Relaxed structures from a DFT study of the gas-phase protolysis MgCp2 + HCOOH → Mg(HCOO)Cp + CpH

They can include metastable forms and fragments. Learned potentials proposed many of the starting structures.

A free molecule (6 C, 6 H, 1 Mg and 2 O atoms, singlet), relaxed in ωB97X-D3(BJ):
15
pbc="F F F"
Mg -0.02 0.242 -0.658
C -0.182 -1.553 0.776
H -0.377 -2.571 0.433
C -1.165 -0.596 1.158
H -2.246 -0.748 1.153
C -0.491 0.584 1.573
H -0.964 1.497 1.938
C 0.909 0.358 1.446
H 1.699 1.063 1.71
C 1.099 -0.964 0.959
H 2.059 -1.445 0.765
O -0.992 1.38 -2.033
C -0.081 1.045 -2.845
H -0.11 1.427 -3.885
O 0.862 0.281 -2.489

The products' complex (11 C, 12 H, 1 Mg and 2 O atoms, singlet), relaxed in ωB97X-D3(BJ):
26
pbc="F F F"
Mg -0.445 -0.839 0.021
C 1.75 1.421 -1.669
H 2.415 0.985 -2.417
C 0.873 2.428 -1.857
H 0.695 2.967 -2.789
C 0.135 2.705 -0.576
H 0.305 3.736 -0.215
C 0.717 1.697 0.377
H 0.454 1.628 1.435
C 1.659 0.963 -0.27
H 2.284 0.181 0.171
C 0.364 -2.478 1.475
H 1.267 -3.05 1.254
C 0.303 -1.257 2.197
H 1.151 -0.73 2.639
C -1.061 -0.858 2.272
H -1.447 0.028 2.78
C -1.84 -1.841 1.603
H -2.926 -1.828 1.491
C -0.961 -2.839 1.11
H -1.25 -3.73 0.55
O 0.032 -1.275 -1.924
C -0.876 -0.463 -2.253
H -1.07 -0.268 -3.327
O -1.573 0.136 -1.383
H -0.955 2.581 -0.696
